DFT results

crystal & functional & result \\
\hline
asymmetric 45.0° grain boundary (4 -4 1)/(-1 -14 10) (Σ99) in CsCl-type NiAl & r²SCAN & excess volume per unit area 0.37 Å; nearest-neighbor Al-Al distance (shortest) 2.54 Å; shortest Al–Ni interatomic distance 2.26 Å; nearest-neighbor Ni-Ni distance (shortest) 2.28 Å \\
asymmetric 48.2° grain boundary (5 -7 1)/(-1 -1 1) (Σ15) in fcc Ir & r²SCAN & excess volume per unit area 0.34 Å; nearest-neighbor Ir-Ir distance (shortest) 2.52 Å \\